DFT results

transition-state theory on optB88-vdW//r²SCAN+rVV10 run on amorphous SiO2 with 4.1 OH per nm², reaction O-H* + Hf(NO3)4 → O-Hf(NO3)3* + HNO3 at a full inhibitor layer of acetic acid (bound by AcOH + OH* → C2H3O2* + H2O; 3.4 per nm²), 1.45 nm² cell, gas at 10 Pa (remark: not checked against measurements; one patch of a glass that a learned potential made; the slab has a lower form; with estimated vibrations) finished: Arrhenius activation energy of the reaction from the adsorbed state (250 °C) = 1.67 eV, log10 of the rate constant of the reaction from the adsorbed state in s⁻¹ (250 °C) = -3.0, log10 of the reverse rate constant in s⁻¹ (250 °C) = 12.0, log10 of the reaction probability per collision (250 °C) = -8.6